Computed values

Zr3O (space group P6322), Ni substituting for Zr, 1 in 18
functional: DFT (PBEsol)
substitution energy E_sub: 1.4 eV

VFe2Pt2, (001) thin film, about 8 Å thick ({110} on the underlying tetragonal axes), with Pd for the outermost Pt
functional: vdW-DF-C09
remark: doubtful
WF: 4.3 eV